Simulation summary

Compound; Space group; Case; observed; Method; Result
Cu4Mg2HfTiO8; C2; -; -; r2SCAN with independent particles and HSE06's gap, at long wavelengths; "long-wavelength birefringence in the independent-particle approximation 0.126; static refractive index in the independent-particle approximation 2.24"
ZrF2 (zirconium difluoride); P63/mmc; -; -; r2SCAN+rVV10; formation enthalpy -3.16 eV atom⁻¹
Mg14Ti7O12N9; P-3m1; -; -; r²SCAN; variation of reflectance R with polarisation at 555 nm 6 points
cotunnite-type calcium fluoride; -; -; CaF2 (phase not stated): static permittivity = 6.8 (single crystal, 303 K, as-cleaved, at 100 Hz and 1 MHz); r²SCAN; static k value 10.6
RbSc2NbO6; R-3; -; -; PBE0; magnetic moment per atom 0.00 μB/atom
MgBe7Te8; C2; gap: HSE06, wavelength: 635, thickness: 500; -; r2SCAN with spin-orbit coupling, by independent particles and with the shift to HSE06's gap, at 635 nm; "SOC-included sub-direct-gap refractive index at 635 nm 2.70; birefringence Δn at 635 nm for a photon energy below the direct gap with spin-orbit coupling included 0.004"
SnGeSi4; P2/m; -; -; r²SCAN; "modulus of elasticity in shear 45 GPa; elastic modulus (E) 113 GPa"
Ni3CdGaGe; P-6m2; spin-orbit: if heavy; -; r²SCAN; "phonon-limited resistivity along the most conductive direction at 300 K 6.63 μΩ-cm; maximum-to-minimum directional resistivity ratio 4.08; ρph(77 K) from Ziman's formula (r2SCAN, with any SOC correction) 2.23 μΩ-cm; phonon-limited TCR at 300 K (r2SCAN, including any SOC correction) 0.359 % per K; Drude momentum relaxation time of electrons at 300 K in r2SCAN, with any spin-orbit coupling correction included 12.3 fs; plasma frequency (r2SCAN, with any SOC correction) 5.46 eV"
Sr3AgHBrF3; Pmmn; -; -; r²SCAN; formation enthalpy -2.65 eV atom⁻¹
IrTaO4; I41md; -; -; r2SCANh; magnetic moment per atom 0.00 μB/atom
La2AcPo3; Immm; -; -; r²SCAN; a* − b* 27
Tm4S3; Pm-3m; -; -; r²SCAN; "logarithmic average phonon frequency ω_log in r2SCAN 8.7 meV; London magnetic penetration depth of the defect-free crystal from r2SCAN 55 nm; intrinsic coherence length ξ0 from r²SCAN 481 nm; relative width of the superconducting gap distribution on the Fermi surface (r2SCAN functional) 36 %; λ⟨ω²⟩ (r2SCAN) 144 meV²"
RbYHf2O6; P2/m; -; -; r2SCAN0; static k value 11.0
BaSb2; P21/m; -; -; r2SCAN, with independent particles; "k (film, λ = 365 nm) 2.42; n_film(365 nm) 2.74"
Ti5Re8Cu; P4/mmm; -; -; r²SCAN; B0 252 GPa
Sr3Al2P4; C2/c; -; -; r2SCAN+rVV10; calculated direct gap Eg^dir 1.57 eV
(10-11) Cs4BeSb2 surface; R-3m; -; -; r2SCAN+rVV10; surface energy σ 0.21 J/m2
PbZrO3 (lead zirconate); P4/nmm; -; -; HSE06; formation enthalpy -2.48 eV atom⁻¹
(100) RbBa3O2 surface; Cmcm; -; -; r²SCAN; surface energy σ 0.14 J/m2
LiCu2Sn; Fm-3m; -; -; r²SCAN; magnetic moment per atom 0.00 μB/atom
CdIn; Pm-3m; wavelength: 633, thickness: 10; -; PBEsol, for the best-conducting or the mean polarisation; energy ħω_pl of the lowest plasma resonance (highest-conductivity or mean polarisation) 8.51 eV
Y2Bi12O14(TeO3)4TeSe2; Fmm2; -; -; Meep, on r2SCAN+rVV10 with the gap of HSE06; "wire grid polarizer contrast ratio at 248 nm 53.6 dB; wire-grid transmission for the passed polarisation at 248 nm 40 %"
ZnGa2GeN4; Pmn21; temperature: 300; -; HSE06; κL,c (300 K, BTE, HSE06) 95.58 W m⁻¹ K⁻¹
Mn3ClF5; Cm; -; -; r2SCANh; "largest local moment 4.24 Bohr magnetons; magnetization 0.45 T; energy change from FM to the most stable non-FM ordering -14 meV per magnetic atom"